Computed values

## VWSe2Te2 (P3m1)
LDA results
electronic DOS in a window of about ±0.2 eV centered on the Fermi energy: 0.381 states/eV per atom
spin polarisation of the electronic states near the Fermi level: -16.95 %
largest atomic spin magnetic moment: 0.659 μ_B